Simulation summary

When Zr-site Ag in monoclinic ZrO2 (space group P2_1/c) (charge -2, spin 1/2, about C1 symmetry, nucleus: Zr with 7 O at 1.97 to 2.28 Å, 3.84 Å from the atom with the most spin) is calculated with r2SCAN on HSE06 geometries (remark: not checked against measurements; the sign means little, as η is near 1), the quadrupole interaction constant eQV_zz/h for zirconium-91 is 30.2 MHz.